Relaxed structures from a DFT study of Bi on P's site at the In core of the 90° Shockley partial in InP (F-43m)

They can include metastable forms and reference structures, such as a clean host or a free molecule. Learned potentials proposed many of the starting structures, and made any amorphous part.

The defect in the dipole's cell (BiIn288P287), relaxed in r2SCAN:
576
Lattice="20.4103 -20.5032 0.021 22.9027 20.5032 -0.0398 0 0 16.707" pbc="T T T"
In 23.603 -16.646 0.015
P 11.431 -10.692 0.041
P 21.14 -7.26 0.002
P 28.302 -7.268 0
In 8.949 -6.374 0.021
In 23.549 -6.397 -0.001
In 30.701 -6.435 0.022
P 30.78 -3.868 0.008
P 37.684 -3.933 -0.001
P 16.527 -3.847 0.016
P 23.702 -3.837 -0.004
In 3.907 -2.978 0.032
In 18.962 -2.983 0.006
P 19.383 -0.449 -0.004
In 1.086 0.431 0.01
P 36.875 2.932 -0.006
P 22.081 2.992 -0.009
In 17.378 3.9 -0.007
In 24.495 3.867 -0.012
P 17.441 6.443 0.004
P 24.602 6.422 -0.005
P 31.886 6.355 0.043
In 34.313 7.235 0.001
In 19.832 7.28 -0.005
In 27.022 7.267 0.001
P 12.647 9.791 -0.015
P 19.838 9.83 0.004
P 27.053 9.828 -0.005
In 15.04 10.624 0.032
In 22.232 10.69 -0.008
In 29.474 10.682 0.008
P 22.175 13.247 -0.014
P 29.437 13.246 -0.01
In 17.387 14.022 -0.003
In 24.579 14.1 -0.019
P 24.411 16.655 -0.026
In 19.628 17.492 -0.031
P 8.844 -3.817 0.076
P 3.505 -0.436 0.077
In 8.179 0.442 0.058
In 31.868 3.778 0.115
P 15.003 13.172 0.088
In 14.555 0.592 0.19
In 33.181 -3.09 0.287
P 33.928 -0.62 0.902
In 12.06 0.593 1.452
P 36 -0.632 1.743
P 12.758 -3.717 1.923
In 12.677 -6.296 2.03
P 30.055 -0.5 2.007
In 25.399 0.448 1.991
In 40.833 0.45 2.042
P 11.427 3.036 2.008
In 6.749 3.908 2.037
In 13.788 3.94 2.045
In 9.063 7.281 2.028
P 17.617 -17.506 2.09
In 20.028 -16.645 2.096
P 19.91 -14.092 2.093
P 27.077 -14.051 2.068
In 15.031 -13.266 2.1
In 22.315 -13.236 2.093
P 15.041 -10.688 2.097
P 22.285 -10.68 2.087
P 29.446 -10.68 2.076
In 31.856 -9.902 2.087
In 10.22 -9.766 2.119
In 17.468 -9.825 2.097
In 24.685 -9.821 2.085
P 31.842 -7.364 2.092
P 17.525 -7.259 2.102
P 24.723 -7.266 2.084
P 10.236 -7.18 2.106
In 19.951 -6.404 2.094
In 27.122 -6.423 2.084
P 27.232 -3.865 2.074
P 5.21 -3.809 2.11
P 20.12 -3.844 2.105
In 36.506 -3.145 2.101
In 22.54 -2.966 2.083
In 29.626 -3.041 2.094
In 15.287 -2.927 2.058
P 15.912 -0.44 2.115
P 22.961 -0.426 2.059
In 4.771 0.435 2.134
In 18.285 0.426 2.106
P 4.387 2.983 2.07
P 18.51 2.983 2.081
P 25.716 2.994 2.063
In 35.545 3.714 2.083
In 28.168 3.827 2.073
In 20.902 3.855 2.082
P 35.513 6.308 2.075
P 21.007 6.411 2.085
P 28.247 6.394 2.083
P 13.84 6.474 2.08
In 30.68 7.241 2.133
In 16.244 7.26 2.093
In 23.406 7.281 2.085
P 16.242 9.805 2.115
P 23.437 9.84 2.083
P 30.708 9.823 2.098
In 18.632 10.658 2.094
In 25.847 10.7 2.082
P 18.579 13.21 2.095
P 25.809 13.262 2.073
In 20.964 14.082 2.078
In 28.224 14.134 2.08
P 20.815 16.637 2.063
In 23.196 17.511 2.06
P 22.822 20.058 2.053
In 34.222 -6.544 2.222
In 7.641 -2.912 2.177
P 7.226 -0.372 2.261
P 33.035 2.881 2.253
P 34.16 -4.005 2.409
In 32.355 0.414 2.653
P 12.319 -0.414 3.851
In 28.837 0.43 4.038
In 37.076 0.421 3.992
In 11.655 -2.881 4.086
P 26.455 -0.439 4.129
P 39.551 -0.44 4.057
P 14.926 2.973 4.118
P 7.874 3.112 4.142
In 39.284 3.839 4.131
In 10.268 3.937 4.108
P 10.255 6.48 4.117
P 24.421 16.649 4.143
In 19.618 17.524 4.135
P 21.222 -17.515 4.181
In 23.623 -16.657 4.183
P 16.276 -14.106 4.181
P 23.502 -14.103 4.179
In 18.696 -13.247 4.179
In 25.895 -13.243 4.172
P 11.426 -10.683 4.196
P 18.681 -10.688 4.178
P 25.851 -10.693 4.174
In 28.249 -9.872 4.168
In 13.837 -9.765 4.173
In 21.093 -9.829 4.176
P 21.146 -7.272 4.174
P 28.248 -7.331 4.174
P 13.865 -7.18 4.153
In 30.66 -6.595 4.187
In 16.316 -6.364 4.182
In 23.55 -6.404 4.171
In 9.035 -6.237 4.196
P 30.641 -4.071 4.166
P 37.688 -3.909 4.205
P 16.44 -3.801 4.188
P 23.703 -3.848 4.166
P 9.076 -3.631 4.204
In 3.922 -2.988 4.186
In 18.908 -2.963 4.177
In 26.103 -2.985 4.161
P 3.525 -0.444 4.176
P 19.373 -0.432 4.232
In 1.122 0.437 4.152
In 14.717 0.401 4.19
In 21.802 0.439 4.175
P 29.361 2.949 4.184
P 22.093 2.99 4.164
P 36.848 2.963 4.15
In 17.315 3.83 4.161
In 24.509 3.859 4.154
P 17.409 6.389 4.18
P 24.619 6.421 4.165
P 31.882 6.352 4.244
In 19.804 7.248 4.173
In 34.313 7.234 4.165
In 12.652 7.286 4.167
In 27.038 7.284 4.167
P 12.638 9.826 4.174
P 19.827 9.804 4.177
P 27.082 9.853 4.166
In 15.047 10.61 4.211
In 22.221 10.676 4.171
In 29.504 10.738 4.176
P 22.169 13.233 4.165
P 29.509 13.32 4.16
In 17.388 14.039 4.189
In 24.57 14.095 4.159
In 31.853 3.773 4.334
P 15.021 13.149 4.265
In 8.35 0.593 4.385
In 32.926 -3.128 4.489
P 32.256 -0.638 5.128
In 10.84 0.587 5.651
P 30.178 -0.633 5.949
P 36.117 -0.506 6.139
In 40.805 0.434 6.145
P 20.127 -3.849 6.245
In 29.586 -3.127 6.24
In 7.606 -2.918 6.235
In 25.369 0.463 6.245
P 11.432 3.037 6.172
In 20.895 3.841 6.248
In 13.823 3.856 6.22
In 28.134 3.858 6.245
P 13.834 6.413 6.237
P 35.561 6.394 6.25
In 9.064 7.277 6.218
P 25.8 13.244 6.244
In 20.965 14.091 6.249
In 28.214 14.112 6.241
P 20.812 16.649 6.223
In 23.195 17.523 6.22
P 22.831 20.074 6.19
P 17.593 -17.517 6.262
In 20.011 -16.659 6.266
P 19.899 -14.102 6.271
P 27.077 -14.057 6.272
In 15.073 -13.223 6.268
In 22.307 -13.246 6.266
P 15.058 -10.657 6.254
P 22.276 -10.689 6.268
P 29.447 -10.68 6.259
In 31.851 -9.88 6.287
In 10.222 -9.769 6.281
In 17.483 -9.815 6.262
In 24.675 -9.829 6.261
P 17.538 -7.257 6.253
P 24.709 -7.275 6.264
P 31.842 -7.339 6.299
P 10.236 -7.183 6.279
In 27.11 -6.452 6.265
In 19.96 -6.403 6.259
In 12.675 -6.297 6.265
P 27.196 -3.898 6.262
P 5.189 -3.838 6.262
P 12.747 -3.711 6.272
In 36.498 -3.053 6.279
In 22.545 -2.974 6.252
In 15.257 -2.912 6.298
P 6.981 -0.43 6.314
P 22.966 -0.436 6.259
In 4.613 0.429 6.296
In 18.132 0.433 6.304
P 4.378 2.988 6.258
P 18.49 2.979 6.254
P 25.696 3.006 6.253
In 35.638 3.837 6.278
In 6.751 3.899 6.253
P 21.003 6.402 6.258
P 28.236 6.417 6.263
In 16.229 7.243 6.269
In 23.405 7.268 6.251
In 30.667 7.268 6.308
P 16.239 9.792 6.297
P 23.434 9.828 6.256
P 30.704 9.842 6.271
In 18.631 10.644 6.265
In 25.845 10.684 6.253
P 18.587 13.196 6.266
In 34.233 -6.534 6.368
P 15.672 -0.376 6.41
P 33.218 2.937 6.432
P 34.184 -3.991 6.487
In 33.841 0.461 6.825
P 10.565 -0.425 8.037
In 29.134 0.434 8.191
In 37.355 0.401 8.171
In 25.892 -13.202 8.349
In 13.848 -9.801 8.349
In 28.276 -9.823 8.346
P 13.903 -7.231 8.325
In 16.344 -6.398 8.346
P 8.845 -3.815 8.315
P 16.529 -3.847 8.319
P 23.702 -3.837 8.348
In 3.911 -2.977 8.339
In 18.964 -2.983 8.339
In 26.107 -2.96 8.342
In 11.267 -2.89 8.261
P 39.739 -0.455 8.281
P 19.383 -0.448 8.339
P 26.65 -0.433 8.259
In 21.782 0.445 8.326
P 36.875 2.932 8.347
P 7.933 3.007 8.317
P 22.081 2.993 8.341
P 29.394 2.975 8.311
P 15.009 3.111 8.332
In 10.298 3.903 8.27
In 17.384 3.903 8.347
In 24.495 3.867 8.339
In 39.287 3.853 8.325
P 10.255 6.449 8.299
P 24.603 6.422 8.347
In 34.313 7.235 8.341
In 12.657 7.251 8.324
In 19.834 7.282 8.348
P 12.647 9.792 8.338
P 27.054 9.828 8.349
In 22.234 10.692 8.344
P 22.176 13.248 8.339
P 29.438 13.246 8.338
In 24.58 14.102 8.333
P 24.414 16.656 8.306
In 19.628 17.492 8.323
P 21.208 -17.517 8.356
In 23.603 -16.646 8.355
P 16.278 -14.091 8.362
P 23.505 -14.09 8.355
In 18.699 -13.236 8.361
P 11.43 -10.691 8.361
P 18.675 -10.675 8.358
P 25.871 -10.652 8.351
In 21.089 -9.82 8.355
P 21.14 -7.26 8.355
P 28.303 -7.268 8.355
In 8.95 -6.372 8.368
In 23.549 -6.397 8.353
In 30.701 -6.435 8.377
P 30.781 -3.868 8.364
P 37.685 -3.933 8.354
P 3.506 -0.436 8.411
In 1.087 0.431 8.35
In 8.175 0.438 8.375
P 17.443 6.445 8.357
P 31.885 6.356 8.391
In 27.022 7.267 8.354
P 19.839 9.832 8.356
In 15.04 10.624 8.385
In 29.474 10.683 8.364
P 15.003 13.173 8.442
In 17.388 14.023 8.35
In 14.567 0.596 8.54
In 31.868 3.778 8.467
In 33.181 -3.09 8.643
P 33.929 -0.62 9.257
In 12.076 0.61 9.795
P 36.001 -0.632 10.098
P 12.839 -3.72 10.229
In 7.519 -2.858 10.326
In 25.396 0.446 10.343
P 17.617 -17.506 10.443
In 20.027 -16.645 10.447
P 19.909 -14.091 10.446
P 27.08 -14.062 10.422
In 22.314 -13.234 10.443
P 15.038 -10.687 10.447
P 22.284 -10.679 10.441
P 29.446 -10.682 10.43
In 31.856 -9.903 10.441
In 17.465 -9.822 10.448
In 24.684 -9.82 10.442
P 31.842 -7.365 10.446
P 24.721 -7.265 10.439
P 10.253 -7.225 10.428
In 19.949 -6.402 10.445
In 27.121 -6.423 10.438
In 12.685 -6.3 10.385
P 27.23 -3.864 10.429
P 5.148 -3.823 10.434
P 20.113 -3.842 10.448
In 22.535 -2.966 10.432
In 29.624 -3.041 10.448
In 15.35 -2.925 10.381
P 30.053 -0.5 10.36
P 22.958 -0.426 10.409
In 40.838 0.449 10.394
P 4.374 3.004 10.422
P 11.431 3.045 10.36
P 18.518 2.988 10.434
P 25.714 2.992 10.415
In 35.544 3.717 10.434
In 28.167 3.822 10.425
In 6.751 3.892 10.389
In 13.793 3.947 10.396
In 20.909 3.857 10.435
P 35.509 6.312 10.422
P 21.008 6.413 10.438
P 28.244 6.388 10.435
P 13.842 6.48 10.433
In 9.062 7.279 10.382
In 16.247 7.264 10.445
In 23.407 7.28 10.437
P 23.433 9.839 10.436
P 30.708 9.812 10.45
In 18.634 10.661 10.447
In 25.843 10.696 10.435
P 18.581 13.213 10.448
P 25.805 13.257 10.426
In 20.967 14.085 10.431
In 28.225 14.12 10.429
P 20.825 16.64 10.413
In 23.209 17.513 10.404
P 22.83 20.06 10.4
In 15.03 -13.266 10.452
In 10.229 -9.798 10.45
P 17.523 -7.256 10.452
In 36.508 -3.145 10.457
P 15.932 -0.43 10.463
In 18.303 0.432 10.455
In 4.74 0.464 10.47
In 30.678 7.233 10.485
P 16.244 9.809 10.468
In 34.222 -6.544 10.576
P 7.18 -0.33 10.571
P 33.034 2.881 10.605
P 34.162 -4.006 10.764
In 32.354 0.414 11.006
P 12.389 -0.331 12.21
In 37.079 0.424 12.346
In 11.963 -2.809 12.435
P 39.556 -0.439 12.411
In 28.834 0.428 12.392
P 21.216 -17.516 12.535
In 23.611 -16.644 12.537
P 16.274 -14.104 12.534
P 23.5 -14.093 12.533
In 18.695 -13.245 12.533
In 25.899 -13.25 12.526
P 11.424 -10.691 12.549
P 18.677 -10.686 12.531
P 25.852 -10.698 12.527
In 28.249 -9.873 12.522
In 13.834 -9.771 12.526
In 21.09 -9.828 12.53
P 21.142 -7.27 12.528
P 28.248 -7.331 12.527
P 13.87 -7.184 12.506
In 30.66 -6.596 12.54
In 16.321 -6.36 12.536
In 23.547 -6.402 12.525
P 30.641 -4.072 12.52
P 16.453 -3.797 12.542
P 23.694 -3.846 12.52
In 3.92 -2.969 12.539
In 18.918 -2.962 12.531
In 26.097 -2.986 12.515
P 3.528 -0.428 12.532
P 26.451 -0.439 12.483
In 1.121 0.436 12.507
In 14.777 0.446 12.547
In 21.805 0.437 12.529
P 29.36 2.946 12.537
P 14.947 3.006 12.472
P 22.093 2.988 12.518
P 36.847 2.966 12.504
P 7.871 3.081 12.494
In 17.334 3.849 12.516
In 39.284 3.84 12.485
In 10.259 3.928 12.461
In 24.508 3.853 12.508
P 17.416 6.403 12.533
P 24.612 6.413 12.518
P 10.253 6.472 12.47
In 34.313 7.229 12.518
In 12.649 7.283 12.521
In 19.81 7.256 12.526
In 27.03 7.267 12.52
P 12.638 9.823 12.527
P 19.829 9.81 12.531
P 27.064 9.831 12.519
In 22.223 10.68 12.525
In 29.484 10.699 12.53
P 22.172 13.237 12.518
P 29.483 13.27 12.514
In 17.389 14.04 12.543
In 24.574 14.097 12.512
P 24.423 16.653 12.497
In 19.627 17.524 12.488
In 9.039 -6.407 12.551
P 37.695 -3.908 12.559
Bi 9.138 -3.541 12.573
P 19.378 -0.431 12.586
P 31.881 6.348 12.598
In 15.047 10.609 12.565
P 15.022 13.149 12.618
In 8.338 0.546 12.729
In 31.852 3.77 12.687
In 32.926 -3.128 12.843
P 32.254 -0.638 13.482
In 10.834 0.573 13.999
P 30.177 -0.633 14.303
P 36.118 -0.505 14.491
In 40.809 0.433 14.501
P 11.425 3.028 14.525
P 22.837 20.075 14.549
P 17.593 -17.517 14.617
In 20.011 -16.658 14.622
P 19.898 -14.101 14.624
P 27.08 -14.069 14.625
In 15.071 -13.222 14.623
In 22.305 -13.245 14.623
P 15.054 -10.656 14.611
P 22.275 -10.687 14.621
P 29.448 -10.683 14.612
In 31.851 -9.881 14.641
In 17.48 -9.813 14.617
In 24.675 -9.829 14.612
P 17.535 -7.254 14.61
P 24.707 -7.275 14.616
In 27.109 -6.451 14.618
In 19.958 -6.401 14.615
In 12.684 -6.304 14.618
P 5.123 -3.852 14.646
P 27.193 -3.897 14.615
P 20.119 -3.847 14.609
In 29.584 -3.127 14.592
In 36.5 -3.053 14.63
In 22.54 -2.974 14.611
P 22.964 -0.437 14.616
In 25.368 0.46 14.601
P 4.365 3.01 14.613
P 18.496 2.982 14.61
P 25.695 3.004 14.608
In 20.899 3.843 14.604
In 35.637 3.84 14.633
In 6.753 3.881 14.606
In 13.816 3.854 14.575
In 28.133 3.853 14.6
P 13.832 6.412 14.592
P 21.003 6.403 14.612
P 28.234 6.411 14.618
P 35.558 6.398 14.61
In 16.227 7.243 14.624
In 9.064 7.273 14.571
In 23.405 7.267 14.606
P 23.43 9.826 14.611
P 30.704 9.83 14.627
In 18.631 10.645 14.62
In 25.84 10.68 14.608
P 18.588 13.197 14.62
P 25.796 13.24 14.599
In 20.966 14.092 14.603
In 28.215 14.097 14.599
P 20.82 16.651 14.58
In 23.206 17.525 14.582
In 10.232 -9.804 14.657
P 31.842 -7.341 14.652
P 10.254 -7.231 14.665
In 34.233 -6.534 14.721
P 12.824 -3.716 14.669
In 15.315 -2.91 14.683
P 6.949 -0.371 14.71
In 18.146 0.437 14.665
In 4.583 0.459 14.668
In 30.665 7.26 14.664
P 16.238 9.792 14.651
P 34.186 -3.99 14.84
In 7.473 -2.858 14.81
P 15.691 -0.368 14.771
P 33.218 2.937 14.787
In 33.841 0.462 15.178
P 10.559 -0.432 16.381
In 29.134 0.434 16.546
In 37.355 0.401 16.524
In 11.264 -2.895 16.61
P 39.739 -0.455 16.635
P 26.651 -0.433 16.614
In 10.3 3.901 16.626
P 21.208 -17.517 16.713
P 16.278 -14.091 16.716
P 23.505 -14.089 16.712
In 18.698 -13.236 16.715
In 25.892 -13.202 16.697
P 18.675 -10.675 16.711
P 25.871 -10.653 16.701
In 13.849 -9.802 16.71
In 21.089 -9.82 16.71
In 28.276 -9.823 16.698
P 13.903 -7.232 16.686
In 16.344 -6.399 16.707
In 26.107 -2.96 16.697
In 21.782 0.444 16.685
P 7.934 3.009 16.684
P 29.394 2.975 16.666
P 15.002 3.107 16.686
In 39.287 3.854 16.679
P 10.255 6.447 16.653
In 12.657 7.25 16.679
